Simulation summary

We ran PBE+U on KNiBO3 [P2_12_12_1] and found that its formation enthalpy is -2.1 eV per atom.
When HfFe4As2 [P4_2/mnm] is calculated with GGA-PBE, the formation enthalpy is -0.3 eV per atom.
We ran GGA-PBE on HfZrC2 [P4/mmm] and found that its D(E) averaged from about 0.2 eV below to about 0.2 eV above EF is 0.140 states/eV per atom.
When Cd4SnSeTe4 [R3m] is calculated with PET-OMAD-S (machine-learned potential), the cell volume per atom is 27 Å3/atom.
When MnFePtNi9 [P3m1] (under biaxial strain of -2.4% in the (0001) plane) is calculated with MACE-MPA-0 (machine-learned potential), the cell volume per atom is 11 Å3/atom.
We ran GGA-PBEsol on LiMg [P-6m2] and found that its D(E) averaged from about 0.2 eV below to about 0.2 eV above EF is 0.482 states/eV per atom and its average band velocity magnitude at EF is 8.196 10⁵ m/s.
We ran B3LYP on In2AlAs2Sb [P3m1] (at a pressure of 1 GPa) (remark: doubtful: the run may have ended in a false, metastable or unconverged electronic or spin state) and found that its theoretical minimum direct band gap is 0.348 eV.
When NiAl7 [I4/mmm] (under biaxial strain of +3.6% in the (001) plane) is calculated with r2SCAN meta-GGA, the cell volume per atom is 16 Å3/atom.
When ZrNb5N6 [C2/m] is calculated with PW91, the theoretical Eg is 0.0 eV.
We ran rev-vdW-DF2 on Ba2ZrTiS6 [P-3m1] (-3.6% biaxial strain in the (11-20) plane) and found that its E(ε) − E(0) is 21.61 meV/atom and its average of the two in-plane principal stresses (tension taken as positive) is -4.026 GPa.
When RuNiCu [P3m1] is calculated with SevenNet-0 (machine-learned potential), the cell volume per atom is 12 Å3/atom.
We ran GGA-PBEsol on GaAlAs2 [Pmc2_1] and found that its lowest optical-branch frequency at the BZ center (negative for an imaginary mode) is 56.37 cm-1.
We ran GGA-PBE on Mg3CdGe2Si2N8 [P1] (constrained to the Mg3ZnGe2Si2N8 lattice) and found that its average electron effective mass is 0.28 m_e.
We ran GGA-PBEsol on BiInO3 [C2/m] and found that its average electron effective mass is 0.29 m_e.
We ran GGA-PBEsol on chalcopyrite MgSnAs2 [I-42d] and found that its average electron effective mass is 0.05 m_e.
When NaLaSn2O6 [Fm-3m] (at a pressure of 10 GPa) is calculated with HSE06@PBE, the theoretical minimum direct band gap is 4.208 eV.